Simulation summary

Ca2PdAu (Fm-3m) was studied in r²SCAN, where its volume equals 23 Å³ per atom. Within HSE06+D3, Na₇AsS₂ (Cmcm) is found to have a formation energy of -1.0 eV per atom. Sc₂Si₉C₉O₄ (P3m1) was studied in r2SCAN+rVV10, where its formation energy equals -1.2 eV per atom. Within r²SCAN, Ta₄Pt₅Ge₅ (I4̄) is found to have a density of 12.68 g/cm³, an energy above competing phases of 0 meV/atom and a cohesive energy of 6.22 eV/atom.